First-principles data

DFT-r2SCAN gives an O atom (bonded to 2 In, 1 Ga and 1 Zn; 2.36 Å from the defect) at an O vacancy (charge 0; the missing O was bonded to 2 In and 1 Ga; nearest metals In at 1.9 Å, In at 2.0 Å, Ga at 2.9 Å, Zn at 3.9 Å and Zn at 4.0 Å) in low-density non-crystalline InGaZnO4 (mass density 5.53 g/cm³) (remark: such values missed their lab check; a learned potential made the glass; the sign means little, as η is near 1) a ¹⁷O quadrupolar coupling constant C_Q of -2.70 MHz and a quadrupolar asymmetry parameter η_Q of 0.97.

DFT-r2SCAN predicts that an O atom (bonded to 4 In; 2.73 Å from the defect) at an O vacancy holding one H (charge -1; as H on metal; the missing O was bonded to 3 In and 1 Zn; nearest metals Zn at 1.8 Å, In at 2.2 Å, In at 2.7 Å, In at 2.8 Å and In at 3.4 Å) in amorphous In-Ga-Zn oxide (In:Ga:Zn = 2:1:1) (remark: such values missed their lab check; a learned potential made the glass; it may ionize in a larger cell; metals trap two of the electrons, and in HSE06 such forms are almost never as stable as charge +1) has a ¹⁷O quadrupolar coupling constant C_Q of 4.42 MHz and a quadrupolar asymmetry parameter η_Q of 0.24.